Simulation summary

HSE06 hybrid DFT run on Sc2PbHfO6 in R3, no. 146, lattice parameters set to Sc2PbTiO6 values (remark: without LO-TO splitting) finished: highest zone-center phonon = 724 cm-1
rev-vdW-DF2 run on SrRhSn in P4/nmm, no. 129 (remark: without LO-TO splitting) finished: highest zone-center phonon = 177 cm-1